- orthorhombic Mo1 Ru5 (space group Cmmm), biaxial ε$_{∥}$ = -2%, (001) plane: PET-OMat-S (machine-learned potential) energy relative to the unstrained cell 13.92 meV/atom, mean in-plane stress, positive in tension -8.188 GPa